Computed values

* amorphous InGaZnO4 (cooled at 3 K/ps), O atom (bonded to 2 Ga and 1 Zn at 1.82 to 1.99 Å), defect-free, quenched sample 7: HSE06 on r²SCAN geometries (remark: such values missed their lab check; a learned potential made the glass) quadrupole coupling C_Q of ¹⁷O 5.16 MHz